Interstitial O in Sr2GeO4 (space group Pna21) (in the growth that favours it most) was studied in r2SCAN with HSE06 band edges (remark: further charges may be stable), where its formation energy with Fermi level in mid gap equals 1.45 eV. Within r2SCAN, a vacancy–Mo defect pair (VIn–MoIn) in c-indium oxide (remark: the host may rearrange around Mo_In–v_In(+3)) is found to have a binding energy (positive if they attract) (Mo_In(+3) + v_In(0) → Mo_In–v_In(+3)) of 1.26 eV. Within r2SCAN+rVV10 with HSE06 band edges, substitutional C on the Bi site (CBi) in antiperovskite Sr<sub>3</sub>BiN is found to have a transition level above valence band (+1/0) of 0.08 eV, a transition level below conduction band (+1/0) of 0.84 eV, a transition level above valence band (0/-1) of 0.45 eV and a transition level below conduction band (0/-1) of 0.47 eV. A Ga–F defect pair (GaSi–FC) in 4H-silicon carbide was studied in HSE06, where its transition level above valence band (+2/0) equals 1.60 eV and its transition level below conduction band (+2/0) equals 1.54 eV.